Simulation summary

Crystal, Space group, Case, Method, Remark, Result
SrRhSn, P4/nmm, -, MS0, -, density of states within about 0.4 eV of the Fermi energy 0.714 states/eV per atom
monoclinic Pd5In, "P2/m, #10", -, OFR2, -, density of states within about 0.4 eV of the Fermi energy 0.864 states/eV per atom
cubic Si3P4, "Fd-3m, #227", -, r2SCAN, doubtful, density of states within about 0.4 eV of the Fermi energy 0.314 states/eV per atom
orthorhombic PtSn, "Pnma, #62", -, HSE06, -, density of states within about 0.4 eV of the Fermi energy 0.203 states/eV per atom; maximum zone-centre phonon frequency ω_max of the modelled cell 198.4 cm-1
monoclinic FePt2Ni2, "C2/m, #12", -, HISS, -, density of states within about 0.4 eV of the Fermi energy 0.346 states/eV per atom; spin polarisation near the Fermi level -7.63 %; maximum atom-resolved spin moment 3.456 Bohr magnetons
MgCdSc8Zr2, I4/mmm, -, HISS, -, density of states within about 0.4 eV of the Fermi energy 0.962 states/eV per atom
orthorhombic CaMo2O4, "Cmcm, #63", -, HSE06, -, density of states within about 0.4 eV of the Fermi energy 0.171 states/eV per atom
orthorhombic Hf6W3PdAu2, "Cmmm, #65", -, WC, -, density of states within about 0.4 eV of the Fermi energy 0.752 states/eV per atom
monoclinic Pt5In, "P2/m, #10", -, optB86b-vdW, -, density of states within about 0.4 eV of the Fermi energy 0.853 states/eV per atom
orthorhombic Ta2NbV3Mn6, "Cmmm, #65", (010)-plane biaxial strain: +3%, HSE06, -, density of states within about 0.4 eV of the Fermi energy 0.210 states/eV per atom; strain energy 31.45 meV atom⁻¹; average in-plane stress (tensile positive) 12.49 GPa
tetragonal Ba2Sr2CuPdO4Se2, "I-4m2, #119", -, LAK, -, density of states within about 0.4 eV of the Fermi energy 0.333 states/eV per atom
tetragonal Sc3WZn2, "P4/mmm, #123", -, HSE12s, doubtful: it relaxed to a cell whose proportions differ from the given one's by over 8%, density of states within about 0.4 eV of the Fermi energy 0.732 states/eV per atom
orthorhombic Hf4Sn2Bi5Sb, "Fmm2, #42", -, r2SCAN, -, density of states within about 0.4 eV of the Fermi energy 0.387 states/eV per atom; maximum zone-centre phonon frequency ω_max of the modelled cell 182.7 cm-1; mixing energy relative to Hf2SnSb3 and Hf2SnBi3 in the P-4m2 structure 11.84 meV atom⁻¹
orthorhombic CuSb2, "Pnnm, #58", -, r2SCAN, -, density of states within about 0.4 eV of the Fermi energy 0.451 states/eV per atom
tetragonal LaSc2RhZn2, "I4mm, #107", -, WC, -, density of states within about 0.4 eV of the Fermi energy 0.847 states/eV per atom
orthorhombic Ba4Pt4ZnCd3, "Imm2, #44", -, PBEsol, -, density of states within about 0.4 eV of the Fermi energy 0.452 states/eV per atom; maximum zone-centre phonon frequency ω_max of the modelled cell 169.0 cm-1; mixing energy relative to BaPtZn and BaPtCd in the P63/mmc structure 4.546 meV atom⁻¹